Computed values

Compound & Space group & Functional & Result \\
\hline
tetragonal potassium cobalt oxide (KCoO₂) & I4̄2d & r2SCAN+U & average Bader charge of K 0.84 e; average Bader charge of Co 1.60 e; average Bader charge of O -1.22 e \\
Pd2PtGe2 & Cmc21 & r2SCAN & ε2 at 3 eV excluding the intraband (Drude) term 12; ε2 at 5 eV excluding the intraband (Drude) term 8.4 \\
monoclinic Am₂O₂I & C2/m & r2SCAN & Pugh's ratio B/G 2.21; longitudinal sound velocity 2.92 km/s; S-wave velocity VS 1.55 km/s; Debye sound velocity vD 1.74 km/s; Debye characteristic temperature 183 K; minimal lattice thermal conductivity (k_min) 0.42 W m-1 K-1 \\
BiBO3 & Pna21 & HSE06 & computed band gap 4.82 eV \\